Simulation summary

With DFT-PBE, we obtain for MoVN₂ (R3̄m, No. 166) (remark: doubtful) a density of 7.670 g/cm³, a mean distance to the nearest neighbour of 2.090 Å, a lattice constant a of 2.952 Å, a lattice constant c of 15.05 Å and a mean distance from the V site to its 6 nearest neighbours of 2.063 Å.
Calculations on PbSi₂N₄ (Imma, No. 74) with GFN1-xTB (tight binding) yield a bulk modulus of 183 GPa.